At the rev-vdW-DF2 level, the band of the Si-O stretch of OH bonded to Hf and Si (one mode per cell) at the reacting site after the step O-HfCl3* + H → O-HfCl2* + HCl (earlier: HfCl4 binds at O-H and loses Cl as HCl) on α-cristobalite SiO2(101) with 4.9 single silanols per nm² (1.6 nm² cell) (remark: such values missed their lab check in r2SCAN+rVV10; the product may have lower forms; less sure, as it couples to atoms that were held) shows a harmonic wavenumber of 779 cm-1.

At the ωB97M-V/SMD//B3LYP-D4 level, the second transition state in the aqueous cleavage of the In-P bond of In(OH)2(H2O)-PH2 (a cluster model of InP) by acetic acid (3 further explicit waters, etchant at 1 mol/L, a path on which the metal first binds the new group; at this point: In-O forms) shows a In-P Wiberg bond order (bond to the leaving group) of 0.89, an intrinsic atomic orbital charge on the central In of 1.31 e, an intrinsic atomic orbital charge on the leaving P of -0.29 e and a In-O Wiberg bond order (forming bond) of 0.13.

At the HSE06 level, the Zr–O complex (Zr_Y–O_i) in C-type Y2O3 (charge 0, spin 1/2, on the Y site with 6 O at a mean 2.28 Å, about C1 symmetry, nucleus: O with 1 O at 2.17 Å, 1 Zr at 2.20 Å and 3 Y at 2.27 to 2.48 Å, 2.17 Å from the atom with the most spin) (remark: this charge is never the stable one) shows a net p spin on the atom (in its PAW sphere) of 0.296 electrons.

At the LAK on r2SCAN geometries level, an O atom (bonded to 2 In and 1 Ga; 2.82 Å from the defect) at interstitial H (charge -1; as a hydroxyl; nearest metals Ga at 2.4 Å, In at 2.5 Å, In at 2.6 Å, Ga at 2.6 Å and Ga at 2.8 Å) in a-In-Ga-O (cation ratio In:Ga = 1:1) (remark: such values missed their lab check; a learned potential made the glass; it may ionize in a larger cell; metals trap two of the electrons, and in HSE06 such forms are almost never as stable as charge +1; includes a lasting rearrangement of the glass) shows a quadrupole coupling C_Q of ¹⁷O of 4.98 MHz.

According to PBEsol ΔSCF on r2SCAN geometries, the S–vacancy complex (S_N–Va_N) in wurtzite AlN (charge -2, atom: N with 4 Al at 1.84 to 2.07 Å, 3.1 Å from the defect) (remark: such values missed their lab check) has a core-level N 1s binding-energy shift (relative to the perfect crystal) of -1.72 eV.

According to HSE06, a C dangling bond with three Si neighbors and an added O atom near the polar 4H-SiC/SiO2 interface (0.9 Å from the SiO2/4H-SiC(000-1) C-face interface (interface 2), on the 4H-SiC side) (remark: one site in one model; the site was built around H, so may be tight; a lower structure may be missing; the passivant also bonds to other atoms; not checked against measurements) has a binding energy (positive if bound) relative to a free O atom (charge -1 before and after) of 3.73 eV and a binding energy (positive if bound) relative to a free O atom (Fermi level at the CBM of 4H-SiC) of 3.73 eV.

According to DD-PBE0 on HSE06 geometries, Co substituting for B in zinc-blende BN (charge +1, spin 1/2, about Cs symmetry, nucleus: B with 4 N at 1.55 to 1.56 Å, 2.64 Å from the atom with the most spin, mean of 2 alike) has an isotropic ¹¹B hyperfine coupling a of 6.00 MHz, an axial ¹¹B hyperfine coupling b (A∥ = a + 2b) of 1.32 MHz, a quadrupole coupling eQVzz/h of ¹¹B of 0.42 MHz and a net spin on the atom (in its Voronoi cell) of 0.006 electrons.

According to r2SCAN+rVV10, Sb_5 on clean Ge(100)-p(2×2) with buckled dimers (non-reacted adsorption configuration) (remark: this method missed its lab check; may include a change of the surface itself) has an energy of the heaped or upright form less the flat-lying form of 0.12 eV.

According to r2SCAN+rVV10, a surface Hf atom (bonded to 6 O, and to Cl of the adsorbate; 1.0 Å below the adsorbate-free surface's top heavy atom) beside reacted Si2Cl6 (split into Cl4Si2 (on O) and 2 × Cl (on Hf)) on bare (001) surface of monoclinic HfO2 (adsorbed at an areal density of 0.95/nm²) (remark: the surface is metastable, as it has a lower form; other products may be lower) has a shortest bond length Hf-O of 1.96 Å, a longest bond length Hf-O of 2.36 Å and a bond length Hf-Cl (to the adsorbate) of 2.54 Å.

According to r2SCAN, P on In's site next to P on In's site in zinc-blende InP (F-43m) (charge 0, C1 symmetry, local vibrational mode: the 3rd highest of 15 found about its light atoms) (remark: further local modes may be missing) has a share of the mode's kinetic energy (on the defect's P with the longer distance to its nearest P) of 0.45, a share of the mode's kinetic energy (on a P 2.27 Å from the defect's P) of 0.33, a share of the mode's kinetic energy (on a P 2.29 Å from the defect's P) of 0.09, a share of the mode's kinetic energy (on a P 2.28 Å from the defect's P) of 0.07 and an angle of the motion from a ⟨111⟩ direction (for the defect's P with the longer distance to its nearest P) of 16 degrees.

According to r2SCAN-D4/SMD//B3LYP-D4, the reaction of neutral HF with SiF3-C2H5 in water that breaks the Si-C bond (cluster model of an as-made or post-plasma low-k film) (3 added explicit waters, c(etchant) = 1 mol/L, along the associative path) (remark: this method missed its lab check; the change with temperature is unreliable) has a log10 of the Eyring rate per bond in s⁻¹ (80 °C, 1 mol/L of etchant) of -6.1.

According to RPBE//rev-vdW-DF2, the reaction cyclo[CCH(O)CH2CH2CCHCH2CH2]* → cyclo[CCH(O)CH2CH2CCHCHCH2]* + H* on Rh(100) (remark: the path may rise further; only an estimate, as no saddle converged) has an activation barrier from the adsorbed reactant of 0.30 eV.

According to HSE06 on r2SCAN+rVV10 geometries, Fe substituting for Ga at the 180° domain wall on (21-30) in wurtzite GaN (IDB*-type boundary kinked every 2½ cells, advancing by displacement of its kinks, defect in the 0 charge state, 87 Å² of wall per defect) (remark: not checked against measurements) has a barrier for the wall to step through the defect (easier direction) of 1.026 eV, a barrier for the wall to step through the defect (harder direction) of 1.027 eV, a highest overall climb for the wall to pass the defect (easier direction) of 1.210 eV, a highest overall climb for the wall to pass the defect (harder direction) of 1.211 eV and a barrier for the same area of wall without the defect of 1.137 eV.

At the r2SCAN ΔSCF on r2SCAN+rVV10 geometries level, a Cl atom (bonded to W, and to Ir of the surface; one of 4 alike) of intact adsorbed WCl6 on bare Ir(111) surface (adsorbed at an areal density of 0.98/nm²) (remark: its lab check passed, but had no case like this; at best metastable, as a reacted form is lower) shows a core-level Cl 2p3/2 binding energy (from the Fermi level, calibrated to one measured line) of 198.12 eV.

According to LAK on r2SCAN geometries, a Zn atom (bonded to 4 O at 1.96 to 2.16 Å) in amorphous Ga-Zn oxide (Ga:Zn = 2:1) (defect-free, quenched sample 4) (remark: such values missed their lab check; a learned potential made the glass; the sign means little, as η is near 1) has a quadrupole coupling C_Q of ⁶⁷Zn of 17.5 MHz.

According to rev-vdW-DF2, HCN* → CH* + N* on Cl-precovered, Si-terminated NbSi2(10-12) (3.9 Cl/nm²) (surface cell area 1.53 nm²) (remark: this method missed its lab check on clean surfaces' barriers; the barrier may be far too high, as the path may not begin at the reactant's lowest pose; any barrier to entering the layer is left out) has an energy of the transition state relative to the gas-phase reactant of -0.95 eV.

According to harmonic transition-state theory on optB88-vdW//rev-vdW-DF2, cleavage of Si2H6* into SiH3SiH2* and H* on CsCl-structured RuSi(110) with Ru/Si termination and 7.2 preadsorbed Cl per nm² (surface cell area 0.97 nm²) (remark: the same calculation in rev-vdW-DF2 missed its lab check on clean surfaces' barriers; the surface itself rearranges; the layer rearranges into a higher form than its reference, and a lower one may exist) has a log10 of the forward rate constant in s⁻¹ (200 °C) of 3.9, a log10 of the forward rate constant in s⁻¹ (300 °C) of 5.5 and a log10 of the forward rate constant in s⁻¹ (400 °C) of 6.7.

At the r2SCAN level, Al on Si's site next to Si on N's site in β-Si3N4 (P63/m) (on the N site with 3 Si neighbours at a mean 1.74 Å, net spin 1 μB at charge -1 and 0 μB at charge -2) (remark: one charge is never the lowest (negative U); the pair isn't bound at some charges; from an extrapolated curve; such barriers missed their lab check, and real ones can be far lower) shows a classical capture barrier from the configuration-coordinate curves (hole capture at charge -2) of 1.41 eV.

According to PBEsol, a single adatom of Mo on the Pt(111) substrate capped with one pseudomorphic Ru layer (remark: the added element's arrangement is assumed) has a distance to the nearest Ru atom (at the easiest hop's saddle) of 2.23 Å, a height above the clean surface's outermost atom (at the easiest hop's saddle) of 1.55 Å, a Bader charge (at the easiest hop's saddle) of 0.51 e and a magnitude of its Hirshfeld spin moment (at the easiest hop's saddle) of 0.00 μB.

According to PBEsol on HSE06 geometries, P substituting for Si neighboring vanadium substituting for Si in 4H-SiC (4H polytype, charge +1, spin 1/2, on the quasi-cubic site of Si and the quasi-cubic site of Si, about C1 symmetry, nucleus: Si with 4 C at 1.87 to 1.89 Å, 3.1 Å from the atom with the most spin) has a net spin on the atom (in its Voronoi cell) of 0.012 electrons.

According to rev-vdW-DF2 on r2SCAN+rVV10 geometries, one triplet O2 molecule in a-GeO2 (at the minimum-energy site of one simulation cell, centre 3.07 Å from the closest atom of the guest-free glass, closest contact O···O = 2.93 Å) (remark: not checked against measurements; a learned potential made the glass; the search can miss sites where the gas takes an electron or reacts) has a solution energy (from the free gas, negative if bound) of -0.22 eV.

At the RPBE on r2SCAN geometries level, the recoil ejection of Cu from the surface of Cu(100), with half a layer of Cl in fourfold hollows (c(2×2)) (kick along the outward normal to the Cu atom, which has 8 Cu-Cu and 2 Cu-Cl bonds to the surface and lies 1.66 Å below the highest atom, 1.01 nm² cell at 0 K) (remark: the same calculation in r2SCAN missed its lab check on differences between elements' cohesive energies) shows a frozen-atom removal energy (to take neutral Cu far away with every atom frozen) of 2.87 eV.

According to PBEsol, polar orthorhombic Hf0.25Zr0.75O2 with Si substituting for 3.12% of the cations (zero external stress, random alloy modelled by one Zr24Hf7SiO64 SQS) (remark: not checked against measurements) has a Hill bulk modulus of 197 GPa and a Hill shear modulus of 95 GPa.

According to PBEsol on HSE06 geometries, the Ga–La complex (Ga_Al–La_Al) in alpha-Al2O3 (R-3c, no. 167) (charge +1, spin 1/2, about C1 symmetry, nucleus: Al with 6 O at 1.79 to 2.04 Å, 2.0 Å from the atom with the most spin) has a quadrupole coupling eQVzz/h of ²⁷Al of 5.31 MHz and a net spin on the atom (in its Voronoi cell) of -0.005 electrons.